Calculated properties

When an O atom (bonded to 1 In and 2 Zn; 3.00 Å from the defect) at an O vacancy (charge +2; the missing O was bonded to 1 In and 2 Ga; nearest metals Ga at 1.9 Å, Ga at 2.0 Å, In at 2.6 Å, In at 3.0 Å and Zn at 3.5 Å) in InGaZnO₄ (amorphous, low density, 5.24 g/cm³) is calculated with r²SCAN (remark: such values missed their lab check; a learned potential made the glass), the oxygen-17 quadrupolar coupling C_Q is 5.72 MHz and the quadrupolar asymmetry is 0.52.